Calculated properties

| Crystal | Case | Theory | Remark | Result |
|---|---|---|---|---|
| amorphous-phase InGaZnO$_4$ | Zn atom (bonded to 5 O; 3.42 Å from the defect) at an O vacancy (charge 0; the missing O was bonded to 1 In and 2 Zn; nearest metals Zn at 1.9 Å, In at 1.9 Å, Zn at 2.3 Å, Ga at 2.8 Å and Ga at 3.0 Å) | r2SCAN meta-GGA | such values missed their lab check; a learned potential made the glass; the sign means little, as η is near 1 | zinc-67 quadrupolar coupling C_Q 24.2 MHz; EFG asymmetry parameter η 0.99 |
| amorphous In-Ga-Zn-O (In:Ga:Zn = 1:1:4) | Zn atom (bonded to 4 O at 1.92 to 2.07 Å), defect-free, quenched sample 4 | HSE06 on r2SCAN geometries | such values missed their lab check; a learned potential made the glass; the sign means little, as η is near 1 | zinc-67 quadrupolar coupling C_Q -20.9 MHz |
| a-In-Zn-O (cation ratio In:Zn = 2:1) | Zn atom (bonded to 4 O; 3.43 Å from the defect) at an O vacancy holding one H (charge +1; as H on metal; the missing O was bonded to 2 In and 2 Zn; nearest metals In at 2.1 Å, Zn at 2.2 Å, Zn at 2.6 Å, In at 2.6 Å and Zn at 3.3 Å) | HSE06 on r2SCAN geometries | such values missed their lab check; a learned potential made the glass | zinc-67 quadrupolar coupling C_Q -26.2 MHz |
| amorphous In-Ga-Zn oxide (In:Ga:Zn = 4:2:3) | Zn atom (bonded to 4 O; 2.82 Å from the defect) at an O vacancy holding two H (charge +2; as one H on metal and a hydroxyl; the missing O was bonded to 3 In; nearest metals In at 2.1 Å, In at 2.5 Å, Zn at 2.8 Å, In at 2.9 Å and Zn at 3.4 Å) | LAK on r2SCAN geometries | such values missed their lab check; a learned potential made the glass | zinc-67 quadrupolar coupling C_Q -19.7 MHz |
| amorphous In-Ga-Zn-O (In:Ga:Zn = 3:1:2) | Zn atom (neighbours O at 1.90, 1.91 and 2.04 Å; H at 1.68 Å; nearest metal Zn at 2.92 Å; 1.68 Å from the defect) at an O vacancy holding one H (charge -1; as H on metal; the missing O was bonded to 3 In and 1 Zn; nearest metals Zn at 1.7 Å, In at 2.1 Å, In at 2.4 Å, In at 2.5 Å and In at 3.5 Å) | LAK on r2SCAN geometries | such values missed their lab check; a learned potential made the glass; it may ionize in a larger cell; metals trap two of the electrons, and in HSE06 such forms are almost never as stable as charge +1 | zinc-67 quadrupolar coupling C_Q -19.3 MHz; EFG asymmetry parameter η 0.77 |
| amorphous In-Ga-Zn oxide (In:Ga:Zn = 2:1:2) | Zn atom (bonded to 4 O at 1.93 to 2.08 Å), defect-free, quenched sample 3 | HSE06 on r2SCAN geometries | such values missed their lab check; a learned potential made the glass; the sign means little, as η is near 1 | zinc-67 quadrupolar coupling C_Q -26.9 MHz |
| amorphous In-Ga-Zn-O (In:Ga:Zn = 1:1:2) | Zn atom (bonded to 4 O; 3.82 Å from the defect) at interstitial H (charge -1; as H on metal; nearest metals Zn at 1.7 Å, Zn at 1.7 Å, Zn at 2.7 Å, In at 2.9 Å and Zn at 3.0 Å) | r2SCAN meta-GGA | such values missed their lab check; a learned potential made the glass; usually not the lowest form at this charge | zinc-67 quadrupolar coupling C_Q 17.6 MHz; EFG asymmetry parameter η 0.78 |
| a-In-Zn-O (cation ratio In:Zn = 1:3) | Zn atom (bonded to 3 O and 1 H; to 4 O without the defect; 1.68 Å from the defect) at an O vacancy holding one H (charge +1; as H on metal; the missing O was bonded to 1 In and 3 Zn; nearest metals Zn at 1.9 Å, Zn at 1.9 Å, Zn at 2.5 Å, In at 2.7 Å and In at 3.3 Å) | r2SCAN meta-GGA | such values missed their lab check; a learned potential made the glass; the structure isn't a minimum in HSE06 | zinc-67 quadrupolar coupling C_Q 15.8 MHz; EFG asymmetry parameter η 0.50 |